Simulation summary

## orthoferrosilite (FeSiO3)
r2SCAN+U+rVV10 results
largest atomic moment: 3.47 μB
magnetisation: 0.00 T
lead of parallel spins over the best other order: -2 meV per magnetic atom